Simulation summary

Ni4Zn (space group #166); r2SCAN meta-GGA; reflectance (450 nm) 64 %; reflectance (550 nm) 67 %; reflectance (633 nm) 68 %; reflectance (650 nm) 68 %
Nb2VPt (space group #131); r2SCAN meta-GGA; reflectance (450 nm) 63 %; reflectance (550 nm) 64 %; reflectance (633 nm) 64 %; reflectance (650 nm) 65 %
Ti6FeRh (space group #139); r2SCAN meta-GGA; reflectance (450 nm) 52 %; reflectance (550 nm) 56 %; reflectance (633 nm) 58 %; reflectance (650 nm) 57 %
CaAu3Bi (space group #63); r2SCAN meta-GGA; reflectance (450 nm) 55 %; reflectance (550 nm) 59 %; reflectance (633 nm) 60 %; reflectance (650 nm) 61 %
Sc3AgN (space group P4/mbm); r2SCAN meta-GGA; reflectance (450 nm) 38 %; reflectance (550 nm) 43 %; reflectance (633 nm) 42 %; reflectance (650 nm) 43 %
Ag5Zn2Sn (space group #139); r2SCAN meta-GGA; reflectance (450 nm) 66 %; reflectance (550 nm) 71 %; reflectance (633 nm) 81 %; reflectance (650 nm) 82 %
Ca3Mg7Al2 (space group #166); r2SCAN meta-GGA; reflectance (450 nm) 72 %; reflectance (550 nm) 72 %; reflectance (633 nm) 71 %; reflectance (650 nm) 71 %
La2RuIr3Ge4 (space group P-4m2); r2SCAN meta-GGA; reflectance (450 nm) 45 %; reflectance (550 nm) 50 %; reflectance (633 nm) 50 %; reflectance (650 nm) 51 %